formula	case	method	remark	result
OH⁻-induced splitting of the Hf–O bond in a water-solvated hafnium silicate cluster (HfF3-OSi(OH)3)	reactants plus 3 explicit H2O, etchant conc. 1 M, hydrolysis route	PBE0-D3(BJ)/SMD//B3LYP-D4	this method missed its lab check; includes the metal's uptake of water; the metal may hold too few waters; forms with a further bridge, which can be much lower, were left out	Gibbs energy of the reactant complex relative to the separated reactants (25 °C) -125.1 kJ/mol; Gibbs energy of the product complex relative to the separated reactants (25 °C) -108.8 kJ/mol
rupture of the silicon–carbon bond of the low-k organosilicate model compound Si(OH)3-CH3 by the OH⁻ anion in an aqueous medium	1 M etchant, 3 more waters treated explicitly, associative channel	r2SCAN-D4/SMD//B3LYP-D4	this method missed its lab check	Gibbs energy of the reactant complex relative to the separated reactants (25 °C) -5.6 kJ/mol; Gibbs energy of the first transition state relative to the separated reactants (Si-O forms, 25 °C) 47.6 kJ/mol; Gibbs energy of the intermediate relative to the separated reactants (adduct, 25 °C) 38.0 kJ/mol; Gibbs energy of the second transition state relative to the separated reactants (Si-C breaks and H transfer, 25 °C) 122.9 kJ/mol; Gibbs energy of the product complex relative to the separated reactants (25 °C) -104.9 kJ/mol
aqueous-phase hydrolysis of the Ga-P linkage by H3O⁺ in the Ga(OH)2(H2O)-PH2 cluster representing GaP	1 further explicit water, etchant at 1 mol/L, hydrolysis	PBE0-D3(BJ)/SMD//B3LYP-D4	this method missed its lab check; includes the metal's uptake of water; the metal may hold too few waters; with so few waters the separated reactants lie too high, so the etchant seems too reactive	Gibbs energy of the reactant complex relative to the separated reactants (25 °C) -26.7 kJ/mol; Gibbs energy of the first transition state relative to the separated reactants (H transfer, 25 °C) 26.7 kJ/mol; Gibbs energy of the intermediate relative to the separated reactants (with the bond whole and no new group other than water on the metal, 25 °C) -12.9 kJ/mol; Gibbs energy of the product complex relative to the separated reactants (25 °C) -4.7 kJ/mol
aqueous cleavage of the Ge-H bond of GeH(GeH3)2-H (a cluster model of germanium) by HO2⁻ (keeping its O-O bond)	microsolvated by 3 additional H2O, c(etchant) = 1 mol/L, direct path without an adduct	ωB97M-V/SMD//B3LYP-D4	this method missed its lab check	Gibbs energy of the reactant complex relative to the separated reactants (25 °C) 16.0 kJ/mol; Gibbs energy of the transition state relative to the separated reactants (Ge-O forms, Ge-H breaks and H transfer, 25 °C) 132.5 kJ/mol; Gibbs energy of the product complex relative to the separated reactants (25 °C) 20.3 kJ/mol
aqueous cleavage of the B-O bond of B(OH)2-OPO(OH)2 (a cluster model of borophosphosilicate glass) by HF	1 M etchant, 3 more waters treated explicitly, associative channel	ωB97M-V/C-PCM//B3LYP-D4	this method missed its lab check	Gibbs energy of the reactant complex relative to the separated reactants (25 °C) -4.8 kJ/mol; Gibbs energy of the first transition state relative to the separated reactants (B-F forms and H transfer, 25 °C) 34.1 kJ/mol; Gibbs energy of the intermediate relative to the separated reactants (adduct, 25 °C) -9.6 kJ/mol; Gibbs energy of the second transition state relative to the separated reactants (B-O breaks, 25 °C) -0.4 kJ/mol; Gibbs energy of the product complex relative to the separated reactants (25 °C) -12.4 kJ/mol
aqueous cleavage of the B-N bond of B(OH)2-NHB(NH2)2 (a cluster model of boron nitride) by water (helped by H3PO4)	1 M etchant, 3 more waters treated explicitly, associative channel	ωB97M-V/C-PCM//B3LYP-D4	this method missed its lab check	Gibbs energy of the reactant complex relative to the separated reactants (25 °C) -1.2 kJ/mol; Gibbs energy of the first transition state relative to the separated reactants (B-O forms, 25 °C) 45.4 kJ/mol; Gibbs energy of the first intermediate relative to the separated reactants (adduct, 25 °C) 32.9 kJ/mol; Gibbs energy of the second intermediate relative to the separated reactants (adduct, 25 °C) 7.7 kJ/mol; Gibbs energy of the third transition state relative to the separated reactants (B-N breaks, 25 °C) 36.4 kJ/mol; Gibbs energy of the product complex relative to the separated reactants (25 °C) -12.8 kJ/mol
the aqueous cleavage of the Si-Si bond of Si(OH)3-SiH3 (a cluster model of silicon) by OH⁻	4 further explicit waters, etchant at 1 mol/L, associative path	ωB97M-V/SMD//B3LYP-D4	this method missed its lab check	Gibbs energy of the reactant complex relative to the separated reactants (25 °C) -22.0 kJ/mol; Gibbs energy of the first transition state relative to the separated reactants (Si-O forms, 25 °C) 30.3 kJ/mol; Gibbs energy of the intermediate relative to the separated reactants (adduct, 25 °C) 9.9 kJ/mol; Gibbs energy of the second transition state relative to the separated reactants (Si-Si breaks and H transfer, 25 °C) 16.3 kJ/mol; Gibbs energy of the product complex relative to the separated reactants (25 °C) -125.3 kJ/mol
breaking of the boron–oxygen bond of B(OH)2–OSi(OH)3, a molecular model of borosilicate glass, by solvent water with the aid of NH3	1 M etchant, 3 more waters treated explicitly, associative channel	PBE0-D3(BJ)/SMD//B3LYP-D4	this method missed its lab check	Gibbs energy of the reactant complex relative to the separated reactants (25 °C) 0.9 kJ/mol; Gibbs energy of the first transition state relative to the separated reactants (B-O forms and H transfer, 25 °C) 38.7 kJ/mol; Gibbs energy of the intermediate relative to the separated reactants (adduct, 25 °C) -0.4 kJ/mol; Gibbs energy of the second transition state relative to the separated reactants (B-O breaks, 25 °C) 37.6 kJ/mol; Gibbs energy of the product complex relative to the separated reactants (25 °C) 5.6 kJ/mol
aqueous cleavage of the Si-O bond of Si(OH)2-O in the ring Si(OH)2O(Si(OH)2O)2 (a cluster model of strained SiO2) by OH⁻	1 M etchant, 3 more waters treated explicitly, associative channel	PBE0-D3(BJ)/SMD//B3LYP-D4	this method missed its lab check	Gibbs energy of the reactant complex relative to the separated reactants (25 °C) -42.1 kJ/mol; Gibbs energy of the first transition state relative to the separated reactants (Si-O forms and 2 H transfers, 25 °C) 16.7 kJ/mol; Gibbs energy of the intermediate relative to the separated reactants (adduct, 25 °C) -13.1 kJ/mol; Gibbs energy of the second transition state relative to the separated reactants (Si-O breaks, 25 °C) 14.1 kJ/mol; Gibbs energy of the product complex relative to the separated reactants (25 °C) -32.4 kJ/mol
breaking of the Si-Ge bond in a cluster model of SiGe, SiH(GeH3)(SiH3)-GeH3, on reaction with HF in the aqueous phase	1 M etchant, 3 more waters treated explicitly, associative channel	r2SCAN-D4/SMD//B3LYP-D4	this method missed its lab check	Gibbs energy of the reactant complex relative to the separated reactants (25 °C) 28.2 kJ/mol; Gibbs energy of the first intermediate relative to the separated reactants (adduct, 25 °C) 78.7 kJ/mol; Gibbs energy of the second transition state relative to the separated reactants (Si-Ge breaks, 25 °C) 107.7 kJ/mol; Gibbs energy of the second intermediate relative to the separated reactants (with the bond broken and a new group on the center, 25 °C) 100.4 kJ/mol; Gibbs energy of the product complex relative to the separated reactants (25 °C) -8.6 kJ/mol
the aqueous cleavage of the Ge-H bond of GeH2(GeH3)-H (a cluster model of germanium) by OH⁻	3 further explicit waters, etchant at 1 mol/L, direct path with no adduct	PBE0-D3(BJ)/SMD//B3LYP-D4	this method missed its lab check	Gibbs energy of the reactant complex relative to the separated reactants (25 °C) 28.7 kJ/mol; Gibbs energy of the intermediate relative to the separated reactants (with the bond broken and a new group on the center, 25 °C) 111.2 kJ/mol; Gibbs energy of the second transition state relative to the separated reactants (H transfer, 25 °C) 116.3 kJ/mol; Gibbs energy of the product complex relative to the separated reactants (25 °C) 21.9 kJ/mol
the aqueous cleavage of the Hf-O bond of Hf(OH)3-OHf(OH)3 (a cluster model of HfO2) by F⁻	3 further explicit waters, etchant at 1 mol/L, a path on which the metal first binds the new group	ωB97M-V/SMD//B3LYP-D4	this method missed its lab check; includes the metal's uptake of water; the metal may hold too few waters; forms with a further bridge, which can be much lower, were left out	Gibbs energy of the reactant complex relative to the separated reactants (25 °C) -40.6 kJ/mol; Gibbs energy of the first transition state relative to the separated reactants (Hf-F forms, 25 °C) -14.5 kJ/mol; Gibbs energy of the intermediate relative to the separated reactants (with the bond whole and a new group other than water on the metal, 25 °C) -101.9 kJ/mol; Gibbs energy of the second transition state relative to the separated reactants (Hf-O breaks, 25 °C) -48.7 kJ/mol; Gibbs energy of the product complex relative to the separated reactants (25 °C) -48.8 kJ/mol
the aqueous cleavage of the Si-Si bond of Si(OH)-Si across the dimer of a nine-atom cage cut from Si(100) and capped with H (a cluster model of silicon) by HF2⁻	3 further explicit waters, etchant at 1 mol/L, associative path	PBE0-D3(BJ)/SMD//B3LYP-D4	this method missed its lab check	Gibbs energy of the reactant complex relative to the separated reactants (25 °C) 13.6 kJ/mol; Gibbs energy of the first transition state relative to the separated reactants (Si-F forms and 2 H transfers, 25 °C) 55.8 kJ/mol; Gibbs energy of the first intermediate relative to the separated reactants (adduct, 25 °C) 40.3 kJ/mol; Gibbs energy of the second transition state relative to the separated reactants (Si-Si breaks, 25 °C) 47.9 kJ/mol; Gibbs energy of the second intermediate relative to the separated reactants (with the bond broken and a new group on the center, 25 °C) 35.0 kJ/mol; Gibbs energy of the third transition state relative to the separated reactants (H transfer, 25 °C) 43.3 kJ/mol
the aqueous cleavage of the Si-Br bond of Si(SiH3)3-Br (a cluster model of silicon after a halogen's etch) by HF	no further explicit waters, etchant at 1 mol/L, direct path with no adduct	r2SCAN-D4/SMD//B3LYP-D4	this method missed its lab check	Gibbs energy of the reactant complex relative to the separated reactants (25 °C) 22.0 kJ/mol; Gibbs energy of the transition state relative to the separated reactants (Si-F forms, Si-Br breaks and H transfer, 25 °C) 144.2 kJ/mol; Gibbs energy of the product complex relative to the separated reactants (25 °C) 12.9 kJ/mol
Si–N bond cleavage by H3PO4 together with H3O⁺ in the silicon nitride cluster model Si(OH)3-NHSiH3 in aqueous solution	associative reaction path, 1 M etchant as a preformed complex, 3 added explicit waters	LC-ωPBE-D3(BJ)/SMD//B3LYP-D4	this method missed its lab check	Gibbs energy of the reactant complex relative to the separated reactants (25 °C) 5.5 kJ/mol; Gibbs energy of the first transition state relative to the separated reactants (Si-O forms, 25 °C) 31.0 kJ/mol; Gibbs energy of the intermediate relative to the separated reactants (adduct, 25 °C) -8.1 kJ/mol; Gibbs energy of the second transition state relative to the separated reactants (Si-N breaks, 25 °C) 10.8 kJ/mol; Gibbs energy of the product complex relative to the separated reactants (25 °C) -54.0 kJ/mol
the aqueous oxidation of the Si-H bond of SiH3-H by peracetic acid	3 further explicit waters, etchant at 1 mol/L, one-step oxidation	r2SCAN-D4/SMD//B3LYP-D4	this method missed its lab check	Gibbs energy of the reactant complex relative to the separated reactants (25 °C) 22.5 kJ/mol; Gibbs energy of the transition state relative to the separated reactants (Si-O forms, H-O forms, Si-H breaks, O-O breaks and H transfer, 25 °C) 91.4 kJ/mol; Gibbs energy of the product complex relative to the separated reactants (25 °C) -393.1 kJ/mol